DFT results

At the optB88-vdW level, SnPb2CGe2 [I-4m2] shows a cell volume per atom of 27.2 Å^3/atom. At the HSE06 level, Sc3SeP2 [Immm] shows a cell volume per atom of 19.1 Å^3/atom.